DFT results

crystal, symmetry, case, method, difference between the highest and lowest 2p3/2 XPS binding energies among copper sites (r2SCAN+U) [eV]
Cu7Mn11O24 (copper manganese oxide), P1, element: Cu, "r2SCAN+U, with a core hole", 0.48